Co<sub>4</sub>PtIn<sub>5</sub> (P4/mmm, no. 123) was studied in r2SCAN, where its mean Bader basin volume (Co) equals 14.1 Å³, its mean Bader basin volume (Pt) equals 20.3 Å³ and its mean Bader basin volume (In) equals 16.2 Å³. Within r2SCAN, YAgAs<sub>2</sub> (Pnma, no. 62) is found to have a mean Bader basin volume (Y) of 15.4 Å³, a mean Bader basin volume (Ag) of 17.9 Å³ and a mean Bader basin volume (As) of 24.7 Å³. Ca<sub>2</sub>SbO<sub>2</sub>Se<sub>2</sub> (C2/m, no. 12) was studied in r2SCAN, where its mean Bader basin volume (Ca) equals 13.4 Å³, its mean Bader basin volume (Sb) equals 16.3 Å³, its mean Bader basin volume (O) equals 14.9 Å³ and its mean Bader basin volume (Se) equals 33.7 Å³. Within r2SCAN+rVV10, Tl<sub>5</sub>OCl<sub>2</sub>F (Cmc2<sub>1</sub>, no. 36) is found to have a mean Bader basin volume (Tl) of 29.0 Å³, a mean Bader basin volume (O) of 15.0 Å³, a mean Bader basin volume (Cl) of 28.4 Å³ and a mean Bader basin volume (F) of 14.3 Å³. Within r2SCAN, LaCu<sub>2</sub>InO<sub>4</sub> (P-3m1, no. 164) is found to have a mean Bader basin volume (La) of 18.2 Å³, a mean Bader basin volume (Cu) of 19.9 Å³, a mean Bader basin volume (In) of 13.8 Å³ and a mean Bader basin volume (O) of 14.1 Å³. Within r2SCAN, CoB (I4<sub>1</sub>/amd, no. 141) is found to have a mean Bader basin volume (Co) of 8.7 Å³ and a mean Bader basin volume (B) of 6.6 Å³. Within r2SCAN+rVV10, BaLaMn<sub>2</sub>Se<sub>5</sub> (P4/mmm, no. 123) is found to have a mean Bader basin volume (Ba) of 29.3 Å³, a mean Bader basin volume (La) of 21.5 Å³, a mean Bader basin volume (Mn) of 12.9 Å³ and a mean Bader basin volume (Se) of 31.8 Å³. SrNi4Au8 (I4/mmm) was studied in r2SCAN, where its mean Bader basin volume (Sr) equals 16.2 Å³, its mean Bader basin volume (Ni) equals 11.5 Å³ and its mean Bader basin volume (Au) equals 19.3 Å³. Ba<sub>4</sub>As (Fdd2, no. 43) was studied in r2SCAN+rVV10, where its mean Bader basin volume (Ba) equals 55.3 Å³ and its mean Bader basin volume (As) equals 50.9 Å³. Cs4HgCl6 (P4/mnc) was studied in r2SCAN+rVV10, where its mean Bader basin volume (Cs) equals 36.4 Å³, its mean Bader basin volume (Hg) equals 21.8 Å³ and its mean Bader basin volume (Cl) equals 34.4 Å³. Within r2SCAN, YCu<sub>2</sub>Se<sub>3</sub> (C2/m, no. 12) is found to have a mean Bader basin volume (Y) of 15.2 Å³, a mean Bader basin volume (Cu) of 14.3 Å³ and a mean Bader basin volume (Se) of 31.4 Å³. Within r2SCAN, Ti<sub>5</sub>TaFe<sub>4</sub> (P4/mmm, no. 123) is found to have a mean Bader basin volume (Ti) of 9.8 Å³, a mean Bader basin volume (Ta) of 21.9 Å³ and a mean Bader basin volume (Fe) of 16.4 Å³. Pt<sub>5</sub>Al<sub>3</sub> (Pbam, no. 55) was studied in r2SCAN, where its mean Bader basin volume (Pt) equals 20.3 Å³ and its mean Bader basin volume (Al) equals 4.8 Å³. Within r2SCAN, La3Ir2Zn9 (Immm) is found to have a mean Bader basin volume (La) of 21.8 Å³, a mean Bader basin volume (Ir) of 23.9 Å³ and a mean Bader basin volume (Zn) of 16.7 Å³. CaAuIn (P63/mmc) was studied in r2SCAN, where its mean Bader basin volume (Ca) equals 14.1 Å³, its mean Bader basin volume (Au) equals 31.8 Å³ and its mean Bader basin volume (In) equals 25.2 Å³. Within r2SCAN, Sc<sub>3</sub>MgGa<sub>2</sub> (P-3m1, no. 164) is found to have a mean Bader basin volume (Sc) of 13.5 Å³, a mean Bader basin volume (Mg) of 10.2 Å³ and a mean Bader basin volume (Ga) of 33.8 Å³. Zr<sub>4</sub>CuAg (P4/mmm, no. 123) was studied in r2SCAN, where its mean Bader basin volume (Zr) equals 18.9 Å³, its mean Bader basin volume (Cu) equals 19.9 Å³ and its mean Bader basin volume (Ag) equals 24.0 Å³. AgSBr<sub>3</sub> (P-1, no. 2) was studied in r2SCAN+rVV10, where its mean Bader basin volume (Ag) equals 18.7 Å³, its mean Bader basin volume (S) equals 23.4 Å³ and its mean Bader basin volume (Br) equals 31.8 Å³. SrLaPt<sub>2</sub>Ga<sub>2</sub> (P-3m1, no. 164) was studied in r2SCAN, where its mean Bader basin volume (Sr) equals 19.4 Å³, its mean Bader basin volume (La) equals 21.2 Å³, its mean Bader basin volume (Pt) equals 30.6 Å³ and its mean Bader basin volume (Ga) equals 19.6 Å³. Within r2SCAN+rVV10, Ho6MnTe2 (P-62m) is found to have a mean Bader basin volume (Ho) of 21.9 Å³, a mean Bader basin volume (Mn) of 30.7 Å³ and a mean Bader basin volume (Te) of 37.6 Å³. In<sub>12</sub>Ga<sub>6</sub>Ge (R-3, no. 148) was studied in r2SCAN, where its mean Bader basin volume (In) equals 26.6 Å³, its mean Bader basin volume (Ga) equals 21.5 Å³ and its mean Bader basin volume (Ge) equals 20.0 Å³. Within r2SCAN+rVV10, Ba<sub>6</sub>Bi<sub>2</sub>NF (Fm-3m, no. 225) is found to have a mean Bader basin volume (Ba) of 29.9 Å³, a mean Bader basin volume (Bi) of 57.7 Å³, a mean Bader basin volume (N) of 17.5 Å³ and a mean Bader basin volume (F) of 14.2 Å³. Cd<sub>2</sub>As<sub>2</sub>PI (C2/c, no. 15) was studied in r2SCAN+rVV10, where its mean Bader basin volume (Cd) equals 20.8 Å³, its mean Bader basin volume (As) equals 24.1 Å³, its mean Bader basin volume (P) equals 23.1 Å³ and its mean Bader basin volume (I) equals 40.4 Å³. layered double perovskite Cs<sub>4</sub>CdSb<sub>2</sub>Cl<sub>12</sub> was studied in r2SCAN+rVV10, where its mean Bader basin volume (Cs) equals 38.4 Å³, its mean Bader basin volume (Cd) equals 15.3 Å³, its mean Bader basin volume (Sb) equals 18.3 Å³ and its mean Bader basin volume (Cl) equals 32.5 Å³.